Within r2SCAN, an O atom (bonded to 3 In; 3.80 Å from the defect) at interstitial H (charge -1; as H on metal; nearest metals In at 1.8 Å, Ga at 2.4 Å, Ga at 2.9 Å, In at 2.9 Å and Zn at 3.0 Å) in amorphous In-Ga-Zn-O (In:Ga:Zn = 3:2:1) (remark: not checked against measurements; a learned potential made the glass; usually not the lowest form at this charge; without the cell's charged background, about 0.2 eV higher per unit of positive charge; with the core hole its sign may differ) is found to have a ΔEB(O 1s, initial state) with respect to the pristine-film O average of -0.18 eV and an initial-state O 1s core-level binding energy shift relative to the same atom in the defect-free structure of 0.00 eV.